When tetragonal TiCo$_4$Ge$_3$ (I4/mmm, no. 139) (+2.4% biaxial strain in the (001) plane) is calculated with DFT-PBEsol, the strain normal to the (001) plane is -2.759 %.

When La3Ni2S6 (I4/mmm) (+1.2% biaxial strain in the (001) plane) is calculated with DFT-r2SCAN, the strain normal to the (001) plane is -0.714 %.